Q: What does PBE+D3(BJ) give for InGa3TeSe3 (P3m1, #156) (under biaxial strain of -2.4% in the (0001) plane)?
A: The lattice constant a is 3.823 Å, the lattice constant c is 16.53 Å, the density is 5.463 g/cm³, the mean distance to the nearest neighbour is 2.540 Å, the shortest distance from Se to its first shell of neighbours is 2.490 Å and the longest distance from Se to its first shell of neighbours is 2.618 Å.

Q: What does PBE give for LaLuAl2O6 (I-42m, #121) (at 12 GPa)?
A: The lattice constant a is 5.175 Å, the lattice constant c is 7.448 Å, the density is 7.722 g/cm³, the mean distance to the nearest neighbour is 1.965 Å, the shortest distance from La to its first shell of neighbours is 2.451 Å and the longest distance from La to its first shell of neighbours is 2.826 Å.

Q: What does PBEsol give for CoPt2Ni (Cmmm, #65) (under biaxial strain of +0.75% in the (100) plane) (remark: not the ground state)?
A: The lattice constant a is 5.327 Å, the lattice constant b is 7.220 Å, the lattice constant c is 2.704 Å, the density is 16.21 g/cm³, the mean distance to the nearest neighbour is 2.619 Å and the shortest distance from Pt to its first shell of neighbours is 2.619 Å.

Task: estimate the PBE+U result for RbKMnO2 (C2/c, #15).
Answer: lattice constant a 6.383 Å, lattice constant b 11.96 Å, lattice constant c 5.688 Å and β of the conventional cell 107.1 °

Q: What does PBE give for BaSrMn2O5 (Pmc2_1, #26) (ferromagnetically ordered)?
A: The lattice constant a is 3.850 Å, the lattice constant b is 5.704 Å, the lattice constant c is 11.29 Å, the density is 5.554 g/cm³ and the mean distance to the nearest neighbour is 2.106 Å.

Q: What does PBEsol give for CoFe (Cmmm, #65)?
A: The lattice constant a is 2.779 Å, the lattice constant b is 3.975 Å, the lattice constant c is 3.939 Å, the density is 8.761 g/cm³, the mean distance to the nearest neighbour is 2.410 Å and the shortest distance from Fe to its first shell of neighbours is 2.410 Å.
In the lab, CoFe (phase not stated) shows a density of 8031 kg/m³.

Q: What does r2SCAN give for HfTi2Nb2N5 (R3m, #160)?
A: The lattice constant a is 3.080 Å, the lattice constant c is 38.07 Å, the density is 8.442 g/cm³ and the mean distance to the nearest neighbour is 2.174 Å.

Q: What does PBEsol give for a 2D form of SnSO4?
A: The lattice constant a is 5.392 Å, the lattice constant b is 7.658 Å, the mean distance to the nearest neighbour is 1.602 Å, the height between the outermost atoms is 4.846 Å, the shortest distance from Sn to its first shell of neighbours is 2.175 Å and the longest distance from Sn to its first shell of neighbours is 2.185 Å.